{"formula": "CdHgSSe", "sg": "P3m1, No. 156", "case": "(0001) biaxial strain, ε = -1.6%", "xc": "PBEsol+D3(BJ)", "softest optical mode frequency at q = 0 (negative if unstable) [cm⁻¹]": 18.00}
{"formula": "Li9Mg2CdO3", "sg": "P-3m1, No. 164", "xc": "MACE-MPA-0 (machine-learned potential)", "softest optical mode frequency at q = 0 (negative if unstable) [cm⁻¹]": 70.91}
{"formula": "Au3VS3Te", "sg": "R3m", "xc": "r2SCAN", "softest optical mode frequency at q = 0 (negative if unstable) [cm⁻¹]": 24.91}
{"formula": "InGaAs2", "sg": "P3m1", "xc": "LDA", "softest optical mode frequency at q = 0 (negative if unstable) [cm⁻¹]": 45.31}